First-principles data

At the HSE06-D3(BJ)//r2SCAN+rVV10 level, (cyclopentadienyl)tris(dimethylamido)hafnium adsorbed on a full inhibitor layer of methanesulfonic acid (bound by MeSO3H + OH* → CH3SO3* + H2O; 3.4 per nm²), less one molecule per cell, on amorphous SiO2 with 4.1 OH/nm² (1.45 nm² cell) (remark: not checked against measurements; one patch of a glass that a learned potential made; the slab has a lower form) shows a molecular adsorption energy (negative if bound) of -0.87 eV.